DFT results

crystal, space group, functional, rigidity modulus [GPa], E-modulus [GPa]
Y4N3S, R-3m, r2SCAN, 102, 246
KNa2Sb, Fm-3m, r2SCAN+rVV10, 16, 39